## monoclinic Pd$_{8}$As$_{2}$Se [C2/m]
r2SCAN results
plasma frequency: 3.69 eV
rms band velocity at the Fermi level: 3.88 ×10⁵ m/s
interconnect figure of merit ρλ: 15.7 ×10⁻¹⁶ Ω m²
ω$_{p}$,min: 3.01 eV
max. plasma freq.: 4.19 eV
ρλ along the most favorable axis: 12.2 ×10⁻¹⁶ Ω m²

## hexagonal Y$_{2}$MnAl$_{3}$ [P6$_{3}$/mmc]
r2SCAN results
worst-axis resistivity scaling figure of merit ρ$_{0}$ × λ: 22.6 ×10⁻¹⁶ Ω m²
transport spin polarization: 33 %